First-principles data

Calculations on Ca4As2O(001) with a BiF3(010) overlayer with r²SCAN+rVV10 yield a work of separation of 1.00 J/m², a shortest distance across of 2.22 Å and an interface dipole of 0.88 eV.
With r²SCAN+rVV10, we obtain for WN(10-10) with a HfH2(101) overlayer a work of separation of 2.81 J/m², a shortest distance across of 2.14 Å and a contact potential of -1.31 eV.
Calculations on I41/amd WB(112) on I4/mmm Sr2TiO4(001) with r²SCAN+rVV10 (remark: this method failed a lab check: work of separation) yield a work of separation of 1.22 J/m².
Calculations on Os on an a-ZrO2 substrate with r²SCAN with HSE06 band edges (remark: a learned potential made the glass; doubtful) yield a hole barrier of 3.449 eV.
With r²SCAN+rVV10, we obtain for Mg2Si(110) with an AgInS2(101) overlayer a work of separation of 1.25 J/m², a shortest distance across of 2.48 Å and an interface dipole of 0.88 eV.
Calculations on AlP(100) on top of InGaAs2(001) [zincblende (100)] with r²SCAN+rVV10 with HSE06 band edges yield a valence offset (film less substrate) of -0.66 eV and a conduction offset (film less substrate) of 1.04 eV.
Calculations on Pm-3m CoGa(110) on P21/c La2SiO5(100) with r²SCAN+rVV10 (remark: this method failed a lab check: work of separation) yield a work of separation of 0.81 J/m².
Calculations on amorphous La0.8Al0.2O1.5 on GaN with r²SCAN with hybrid band edges (remark: a learned potential made the glass; this method failed a lab check: barrier for electrons) yield an electron barrier of 1.833 eV.
Calculations on SrF2(111) on top of tetragonal ZrO2(101) with r²SCAN+rVV10 with HSE06 band edges yield a valence offset (film less substrate) of -2.36 eV and a conduction offset (film less substrate) of 1.02 eV.
With r²SCAN+rVV10, we obtain for a film of Re(0001) on ilmenite-type ZnTiO3(0001) (remark: this method failed a lab check: a work of adhesion's change between two substrates) a work of separation of 1.34 J/m², a work of adhesion (at most twice the metal's surface energy) of 1.34 J/m² and a contact angle of 126 degrees.
With r²SCAN+rVV10 with HSE06 band edges, we obtain for the AuSn(10-11)/CuScS2(11-20) contact (remark: this method failed a lab check: a barrier's change between two metals on one substrate) an electron barrier of 0.86 eV and a hole barrier of 0.99 eV.
With r²SCAN+rVV10 with HSE06 band edges, we obtain for the Sn(100)/CdCN2(01-12) contact (remark: this method failed a lab check: a barrier's change between two metals on one substrate) an electron barrier of 2.09 eV and a hole barrier of 1.51 eV.
With r²SCAN+rVV10, we obtain for I4/mmm Pt2Si(100) on I4/mcm SrS2(100) a shortest distance across of 2.34 Å and an interface dipole of 0.83 eV.
Calculations on the junction between InAs and InAs0.4375P0.5625, strained to InAs0.4375P0.5625 (001) with HSE06+SOC yield an electron barrier from the first layer into the second of 0.264 eV, a hole barrier from the first layer into the second of 0.296 eV, a calculated first layer's gap of 0.316 eV and a calculated second layer's gap of 0.876 eV.
With r²SCAN+rVV10, we obtain for AlInP2(100) [zincblende (110)] with a tetragonal GeO2(110) overlayer a work of separation of 1.09 J/m², a shortest distance across of 1.72 Å and an interface dipole of 1.27 eV.
With r²SCAN+rVV10 with HSE06 band edges, we obtain for InGaN2(100) [wurtzite (11-20)] on top of tetragonal BaTiO3(100) a valence offset (film less substrate) of 1.19 eV and a conduction offset (film less substrate) of -0.50 eV.